At the PET-OMat-S (machine-learned potential) level, Ir8La2Ca2As5P3 (space group Imm2, no. 44) (remark: doubtful: the cell and its end members may not have kept one structure) shows an excess enthalpy over a mechanical mixture of P4/mmm CaLaIr4P4 and P4/mmm CaLaIr4As4 of -5.898 meV atom⁻¹. At the r²SCAN level, Ir8La2Ca2As7P (space group I4mm, no. 107) (remark: doubtful: the cell and its end members may not have kept one structure) shows an excess enthalpy over a mechanical mixture of P4/mmm CaLaIr4P4 and P4/mmm CaLaIr4As4 of -4.386 meV atom⁻¹.